Calculated properties

Q: What does r2SCAN+rVV10 give for Re(0001) on Nb2O5(110) (B-type pentoxide structure)?
A: The interfacial spacing d is 1.25 Å.

Q: What does r2SCAN+rVV10 give for Ag (001) in contact with Ca-ended CaZrO3 (010)?
A: The interfacial spacing d is 2.47 Å.

Task: estimate the r2SCAN+rVV10 result for Ag(111) on YAlO3(100) (orthorhombic perovskite structure).
Answer: interfacial spacing d 2.28 Å

Q: What does r2SCAN+rVV10 give for CuPd (110) in contact with Ta3N5 (110)?
A: The interfacial spacing d is 1.82 Å.